Y2HfO5 (space group Pnma) by HSE06 hybrid DFT -> calculated band gap 5.29 eV
Cl2 Ni2 O8 Sr1 Te3 (space group P21/c, No. 14) by r2SCAN+U+rVV10 -> modulus of the Ni atomic spin moment with SO coupling 1.69 μB